DFT results

We ran DFT-LDA on Sc₅CoAg₄(110) (P4/mmm) (t_film = 6.9 Å) (remark: doubtful: it includes the strain energy of another functional's geometry) and found that its surface energy γ is 1.51 J/m².
When VFeSb(112̄0) (P6₃/mmc) (t_film = 8.7 Å) is calculated with DFT (r2SCAN) (remark: doubtful), the surface energy γ is 0.62 J/m².
We ran PET-OMAD-S+D3(BJ) (machine-learned potential) on Mg₂CdSe₃(010) (Cc) (t_film = 12.7 Å) and found that its surface energy γ is 0.63 J/m².
When Ge₃Si₆C(112̄0) (R3m) (t_film = 5.6 Å) is calculated with DFT (r2SCAN) (remark: doubtful: the cells may differ in a second way, such as a distortion that only some of them made, so their differences needn't come from the stated change), the surface energy γ is 1.04 J/m².